Calculated properties

DFT (r2SCAN) gives CuSiO₃ (R3̄, no. 148) an electronic density of states near the Fermi level (within about 0.2 eV) of 0.543 states/eV per atom, a spin polarization near the Fermi level of -100 % and a largest atomic spin magnetic moment of 0.662 μ_B. DFT (LDA) gives AgPd₃Sc₂ (P4mm, no. 99) an electronic density of states near the Fermi level (within about 0.2 eV) of 0.609 states/eV per atom.